Computed values

compound & symmetry & system & theory & strain energy E$_s$ [meV per atom] & average in-plane normal stress (+ tensile, − compressive) [GPa] \\
\hline
Ba$_2$Mn$_2$Sb$_2$O & No. 194 & +2% biaxial (0001) strain at constant perpendicular cell length & MACE-MPA-0 (machine-learned potential) & 7.631 & 2.061 \\